Computed values

We ran r²SCAN on Cs2AgAuBr2Cl4 (Fmmm) and found that its average nearest-neighbor distance for bromine atoms is 2.494 angstrom.
When P-site B (9-fold site) in ZnRu$_{3}$Mn$_{3}$P$_{4}$ (P-6m2) (1 in 12) is calculated with vdW-DF2 (remark: doubtful: it includes the strain energy of another functional's geometry), the energy of substitution is 0.52 eV.